{"formula": "gas-phase ligand exchange Cu(iPr-amd) + SiH2Cl2 → CuCl + SiH2ClN(C(CH3)(NCH(CH3)2))(CH(CH3)2)", "case": "iPr-amd: N,N'-diisopropylacetamidinate", "xc": "transition-state theory with Eckart tunneling on PBE0-D3(BJ)//ωB97X-D3(BJ)", "remark": "not checked against measurements; a lower saddle may exist; overstated, as the saddle lies below the reactants; the pair may be trapped as a complex", "log10(k∞/cm³ molecule⁻¹ s⁻¹) at 100 °C": -9.8, "log10(k∞/cm³ molecule⁻¹ s⁻¹) at 200 °C": -11.0, "log10(k∞/cm³ molecule⁻¹ s⁻¹) at 300 °C": -11.8, "log10(k∞/cm³ molecule⁻¹ s⁻¹) at 400 °C": -12.5}
{"formula": "Cu2Lu", "sg": "Imma", "case": "r2SCAN-relaxed structure, a < b < c", "xc": "DFT (r2SCAN)", "average Fermi velocity [×10⁵ m/s]": 6.01}
{"formula": "(101) surface of α-cristobalite SiO2 bearing 2.4 trimethylsiloxy and 2.4 OH groups per square nanometer", "case": "O atom (in a molecule with no bond to the surface; bonded to H and C; accepting an H bond from O, donating an H bond to O) of intact adsorbed EtOH, coverage 0.61 × 10¹⁴ cm⁻²", "xc": "HSE06 ΔSCF on r2SCAN+rVV10 geometries", "remark": "not checked against measurements; one of several forms of this termination", "core-level O 1s binding-energy shift (relative to O bonded to H and C in gaseous EtOH) [eV]": -1.24}
{"formula": "Nb(CH3)3Cl2(ads) → Nb(CH3)3Cl(ads) + Cl(ads) on Si-terminated NbSi2(10-12)", "xc": "harmonic transition-state theory on r2SCAN+rVV10//rev-vdW-DF2", "remark": "the same calculation in rev-vdW-DF2 missed its lab check on barriers; the barrier may be too low, as DFT didn't follow the whole path", "log10 kf(200 °C) in s⁻¹": 10.9, "log10 kf(300 °C) in s⁻¹": 11.3, "log10 kf(400 °C) in s⁻¹": 11.7, "log10(k_rev/s⁻¹) at 300 °C, per site at unit coverages": 2.9, "log10 of the probability of reaction per surface impingement from the gas at 300 °C": 0.0}
{"formula": "the gas-phase reaction MoCl5 + C6H5OH → Mo(OC6H5)Cl4 + HCl", "case": "second reactant: a molecular model of a phenolic hydroxyl; surface modeled: an oxidised carbon mask, or a resist", "xc": "transition-state theory with Eckart tunneling on PBE0-D3(BJ)//ωB97X-D3(BJ)", "remark": "not checked against measurements", "log10(k∞/cm³ molecule⁻¹ s⁻¹) at 100 °C": -16.6, "log10(k∞/cm³ molecule⁻¹ s⁻¹) at 200 °C": -16.5, "log10(k∞/cm³ molecule⁻¹ s⁻¹) at 300 °C": -16.3, "log10(k∞/cm³ molecule⁻¹ s⁻¹) at 400 °C": -16.2}
{"formula": "a-Ga-Zn-O (cation ratio Ga:Zn = 1:1)", "case": "Ga atom (bonded to 5 O; 3.85 Å from the defect) at an O vacancy holding two H (charge +2; as one H on metal and a hydroxyl; the missing O was bonded to 2 Ga and 2 Zn; nearest metals Ga at 1.8 Å, Zn at 2.6 Å, Zn at 2.9 Å, Ga at 3.0 Å and Zn at 3.1 Å)", "xc": "DFT (r2SCAN)", "remark": "not checked against measurements; a learned potential made the glass; without the cell's charged background, about 0.2 eV higher per unit of positive charge; with the core hole its sign may differ", "initial-state Ga 1s core-level shift (CLS) from the mean Ga binding energy in the defect-free film [eV]": -0.20, "initial-state ΔBE(Ga 1s) vs. the same atom without the defect [eV]": 0.04}
{"formula": "Mo_4/W2N(001), tetragonal β-Mo2N prototype, unterminated", "case": "unreacted adsorbed state", "xc": "DFT (PBEsol)", "remark": "the same calculation in r2SCAN+rVV10 missed its lab check; rests on an intact structure that is metastable against reacting with the surface; the surface is metastable, as it has a lower form", "energy of the heaped or upright form less the flat-lying form [eV]": 1.75}
{"formula": "fluorinated (-111) facet of m-ZrO2 carrying 18.0 F per square nanometre", "case": "top Zr atom (originally bonded to already come out onto the surface, 6.4 Å from its site, and has 6 F) carrying 1 I (the surface has 1 F fewer), 1.33 nm² cell of a rebuilt version of the surface", "xc": "r2SCAN+rVV10", "remark": "the surface has many rebuilt forms, and lower ones may exist; the surface is metastable, as it has a lower form", "net Bader charge on the Zr atom [e]": 2.67, "displacement of the Zr atom away from the surface [Å]": 0.00, "smallest bond length linking the zirconium atom to the surface [Å]": 2.20, "number of bonds anchoring the zirconium atom to the surface that remain": 3}
{"formula": "amorphous mixed oxide of indium, gallium and zinc in the atomic proportions 3:1:2", "case": "O atom (neighbours Zn at 1.91 Å (which has 4 O), Zn at 1.96 Å (4 O), In at 2.21 Å (6 O), In at 2.37 Å (6 O)), quenched, defect-free, sample ID 2, 1 eV broadening applied, energy calibrant: measured ZnO peak", "xc": "LAK with a full core hole on r2SCAN geometries", "remark": "not checked against measurements; a learned potential made the glass", "O K-edge XANES peak height (absolute cross section, peak 1 of 3) [Mb]": 1.08, "absolute height of the 2nd of 3 peaks in the oxygen K-edge absorption spectrum [Mb]": 1.02, "O K-edge absorption cross section at the 3rd of 3 peaks [Mb]": 0.45}
{"formula": "gas-phase dissociation SiH2(PMe3) → SiH(PMe3) + H", "xc": "PBE0-D3(BJ)//ωB97X-D3(BJ)", "remark": "not checked against measurements", "energy required to break the bond at T = 0 K [eV]": 3.09}
{"formula": "cleavage of the SnHI–I bond in gas-phase SnHI2", "xc": "r2SCAN-D4//ωB97X-D3(BJ)", "remark": "not checked against measurements", "energy required to break the bond at T = 0 K [eV]": 1.55}
{"formula": "(Li, Ta)-codoped w-AlN with Li on 4.17% and Ta on 4.17% of cation sites", "case": "zero pressure, one Al44Li2Ta2N48 SQS", "xc": "r2SCAN+rVV10", "ρ [g/cm3]": 3.668, "effective polar phonon frequency for E ⊥ c [cm⁻¹]": 654, "effective polar phonon frequency for E ∥ c [cm⁻¹]": 576}
{"formula": "wurtzite AlN doped with Zr (6.25% of cation sites), charge-compensated by cation vacancies (2.08% of cation sites)", "case": "(0001)-oriented film at +3% biaxial strain, single Al44Zr3N48 special quasirandom structure", "xc": "r2SCAN+rVV10", "remark": "not checked against measurements", "static dielectric constant perpendicular to c at fixed strain": 8.89, "ε33^S (static)": 12.55}
{"formula": "(Mg, Hf)-codoped w-Al0.67Sc0.33N with Mg on 2.08% and Hf on 2.08% of cation sites", "case": "zero pressure, one Al30Sc16HfMgN48 SQS", "xc": "DFT (PBEsol)", "remark": "the same calculation in r2SCAN+rVV10 missed its lab check", "ε∞,⊥": 5.46, "electronic dielectric constant along [0001]": 5.80}
{"formula": "Ni substituting for Si at the Σ11 (113)[1-10] symmetric tilt grain boundary in fluorite NiSi2", "case": "one antisite atom per 0.72 nm²", "xc": "RPBE", "remark": "not checked against measurements", "ΔW_sep per antisite atom (Rice-Wang, negative for embrittlement), antisite atom at its as-cleaved position [eV]": 1.12}
{"formula": "Sn solutes at the coherent Σ3 (112) twin, tilt axis [1-10], in bcc Mo", "case": "Mo-site substitution, solute areal density 2.74 nm⁻²", "xc": "r2SCAN + Landauer transport", "remark": "this method missed its lab check on pure metals' clean boundaries; may not be converged", "solute contribution to the specific grain boundary resistance [fΩ m²]": 0.227, "area-normalized resistance [fΩ m²]": 0.887, "1 − T̄ (T̄ = mean electron transmission probability) [%]": 51.6, "specific Landauer conductance (per unit area) [×10¹⁵ S/m²]": 0.5810}
{"formula": "a-In-Zn-O (cation ratio In:Zn = 1:5)", "case": "O atom (neighbours Zn at 1.93 Å (which has 4 O), Zn at 1.96 Å (4 O), Zn at 1.98 Å (4 O), Zn at 2.07 Å (4 O); 2.62 Å from the defect) at interstitial H (charge 0; as H on metal; nearest metals Zn at 1.7 Å, Zn at 1.8 Å, Zn at 2.1 Å, Zn at 3.0 Å and Zn at 3.1 Å)", "xc": "LAK on r2SCAN geometries", "remark": "a learned potential made the glass; the structure isn't a minimum in HSE06; this form is never the stable one in HSE06", "Ns↑ − Ns↓ in the atom's PAW sphere [electrons]": 0.003, "spin-up minus spin-down p occupancy of the atom's PAW sphere [electrons]": 0.093}
{"formula": "amorphous HfO2 with 6.7 OH per nm²", "case": "reaction O-[C4H12NSi]* + HfCp2Cl2 → O-Hf(C5H5)2Cl* + [C4H12NSi]Cl (HfCp2Cl2 = dichlorobis(cyclopentadienyl)hafnium) at a full inhibitor layer of bis(dimethylamino)dimethylsilane (bound by SiMe2(NMe2)2 + H* → SiC4H12N* + C2H7N; 1.7 per nm²), less one molecule per cell,, 1.19 nm² cell", "xc": "r2SCAN+rVV10", "remark": "not checked against measurements; an unconfirmed saddle; one patch of a glass that a learned potential made", "apparent barrier (transition state vs. separated reactants) [eV]": 1.24, "ΔE‡ (from the adsorbed state) [eV]": 2.56}
{"formula": "AlI2 on the (111) surface of copper", "xc": "optB88-vdW//rev-vdW-DF2", "remark": "the same calculation in rev-vdW-DF2 missed its lab check", "formation energy (reference species: Al(s), HI(g), H2(g)) [eV]": -3.50}
{"formula": "a-In-Ga-O (cation ratio In:Ga = 1:2)", "case": "O atom (bonded to 2 In and 1 Ga; 2.71 Å from the defect) at an O vacancy holding one H (charge +1; as H on metal; the missing O was bonded to 1 In and 2 Ga; nearest metals Ga at 1.9 Å, Ga at 2.0 Å, In at 2.3 Å, In at 3.3 Å and Ga at 3.5 Å)", "xc": "DFT (r2SCAN)", "remark": "not checked against measurements; a learned potential made the glass; without the cell's charged background, about 0.2 eV higher per unit of positive charge; with the core hole its sign may differ", "initial-state O 1s core-level shift (CLS) from the mean O binding energy in the defect-free film [eV]": -0.41, "initial-state ΔBE(O 1s) vs. the same atom without the defect [eV]": 0.19}
{"formula": "(110) MgO/BeO superlattice in the rock-salt structure", "case": "P1 phase, 2/2 stacking of cation planes, no applied stress", "xc": "DFT (LDA)", "remark": "not checked against measurements; the rock-salt cell is probably only metastable", "calculated band-gap energy [eV]": 4.9}
{"formula": "rutile SnO2", "sg": "P42/mnm", "case": "Re on Sn's site, charge +3, atom: Sn with 6 O at 2.02 to 2.23 Å, 3.2 Å from the defect", "xc": "r2SCAN ΔSCF", "remark": "such values missed their lab check, which had only other elements", "Sn 3d initial-state CLS vs. defect-free bulk [eV]": 1.52}
{"formula": "Cu_3 on clean RuO2(110)", "case": "unreacted adsorbed state", "xc": "DFT (PBEsol)", "remark": "the same calculation in r2SCAN+rVV10 missed its lab check; the slab's magnetism may be an artefact", "energy of the heaped or upright form less the flat-lying form [eV]": 0.28}
{"formula": "an isolated pair of neutral Be and Cr atoms", "case": "lowest electronic state found, classical scattering by the repulsive part of the potential, by centre-of-mass energy", "xc": "scalar-relativistic LDA", "remark": "not checked against measurements", "momentum-transport cross section for collisions at 100 eV [Å²]": 1.66, "momentum-transport cross section for collisions at 300 eV [Å²]": 0.883, "momentum-transport cross section for collisions at 1000 eV [Å²]": 0.362, "momentum-transport cross section for collisions at 3000 eV [Å²]": 0.140}
{"formula": "gas-phase ligand exchange via proton transfer WF6 + CH3CH(CH3)OH → W(CH3CH(CH3)O)F5 + HF", "xc": "ωB97X-D3(BJ)", "ΔS of reaction at 1 bar and 298 K [J/(mol K)]": -9.3, "ZPE contribution to the enthalpy of reaction [kJ/mol]": -6.1}
{"formula": "amorphous mixed oxide of indium, gallium and zinc in the atomic proportions 4:2:3", "case": "Ga atom (neighbours O at 1.83, 1.94, 1.95, 1.98 and 2.01 Å; nearest metal Zn at 3.07 Å), non-defective cell, melt-quench realization 5", "xc": "r2SCAN ΔSCF", "remark": "not checked against measurements; a learned potential made the glass", "Ga 2p core-level binding energy shift relative to the Ga average in the defect-free film [eV]": 0.28}
{"formula": "wurtzite Ga0.75Sc0.25N alloyed with Gd at 8.33% of the cation sites", "case": "stress-free, Ga32Sc12Gd4N48 SQS supercell, one configuration, monodomain", "xc": "DFT (r2SCAN)", "remark": "not checked against measurements", "piezoelectric constant e33 [C/m2]": 1.77, "piezoelectric constant e31 [C/m2]": -0.52, "piezoelectric constant e15 [C/m2]": -0.27, "effective piezoelectric stress coefficient e31,f of a clamped film [C/m2]": -1.42}
{"formula": "a-Ga-Zn-O (cation ratio Ga:Zn = 5:1)", "case": "Ga atom (neighbours O at 1.80, 1.83 and 1.84 Å; nearest metal Ga at 2.59 Å; 1.89 Å from the defect) at an O vacancy holding one H (charge 0; as H on metal; the missing O was bonded to 3 Ga; nearest metals Ga at 1.9 Å, Ga at 1.9 Å, Ga at 2.0 Å, Ga at 3.6 Å and Zn at 3.7 Å)", "xc": "DFT (r2SCAN)", "remark": "not checked against measurements; a learned potential made the glass; this method's Ga and In couplings were 30 to 70% too small in two measured radicals; the isotropic part lacks core polarization; this form is never the stable one in HSE06", "A_iso(⁶⁹Ga) [MHz]": 1194, "⁶⁹Ga principal hyperfine coupling (smallest in magnitude) [MHz]": 1139, "intermediate-magnitude principal value of the ⁶⁹Ga hyperfine tensor [MHz]": 1142, "⁶⁹Ga hyperfine principal value (largest in magnitude) [MHz]": 1302}
{"formula": "free-standing α-Ga2O3 in the corundum structure (R-3c, (01-12) slab, thickness = 8 cation layers)", "case": "indexed with a = 5.0 Å, b = 5.0 Å, c = 13.4 Å, coverage of 3 H2O per 27 Å² on each surface", "xc": "r2SCAN+rVV10", "remark": "not checked against measurements", "mean cation–anion bond length in cation layer 1 (numbered from the surface, average of the two faces) [Å]": 1.976, "mean cation–anion bond length in cation layer 2 (numbered from the surface, average of the two faces) [Å]": 1.981, "mean cation–anion bond length in cation layer 3 (numbered from the surface, average of the two faces) [Å]": 1.984, "mean cation–anion bond length in cation layer 4 (numbered from the surface, average of the two faces) [Å]": 1.983}
{"formula": "Al2SiO5 in the amorphous state", "case": "reaction Si-O + NH3 → Si-NH2 + H-O of one molecule with one Si-O bond, one representative site: d(Si–O) = 1.66 Å, attacked Si neighbors 4 O, leaving O neighbors 1 Si + 2 Al, ∠Si–O–X = 106°, 116° from this bond", "xc": "PBE0-D3(BJ) on r2SCAN+rVV10 geometries", "remark": "barely checked against measurements; a learned potential made the glass; other bonds change too; probably about 0.2 eV too low, to judge by coupled cluster on molecules; the search is unsure in glasses with a metal; the attacked bond doesn't fully break", "energy of the activated complex relative to the free gas and the bare glass [eV]": 1.94}
{"formula": "gaseous TeF5", "case": "name: tellurium pentafluoride", "xc": "ωB97M-V//ωB97X-D3(BJ)", "remark": "not checked against measurements", "vertical ionization energy [eV]": 11.98, "adiabatic ionisation potential (AIP) [eV]": 10.75, "vertical electron affinity (VEA) [eV]": 4.22, "E(neutral) − E(anion) at the anion's equilibrium geometry [eV]": 5.94}
{"formula": "amorphous InGaZnO4 of low density (5.53 g/cm³)", "case": "O atom (neighbours In at 2.15 Å (which has 6 O), In at 2.18 Å (5 O), In at 2.21 Å (5 O), In at 2.26 Å (5 O), Zn at 2.47 Å (4 O); 2.55 Å from the defect) at interstitial H (charge -1; as H on metal; nearest metals Zn at 1.7 Å, In at 1.9 Å, Zn at 2.9 Å, In at 2.9 Å and In at 3.4 Å)", "xc": "LAK on r2SCAN geometries", "remark": "such values missed their lab check; a learned potential made the glass; usually not the lowest form at this charge", "¹⁷O quadrupole coupling C_Q (eQV_zz/h) [MHz]": -0.52, "asymmetry parameter of the nuclear quadrupole interaction": 0.20}